* Ti(CH2)Cl3 adsorbed on the Si/Ti-terminated Ti5Si3(0001) surface: rev-vdW-DF2 (remark: the program warned about an electronic state) longest C-H bond length within the adsorbate 1.17 Å, longest Ti-Cl bond length within the adsorbate 2.50 Å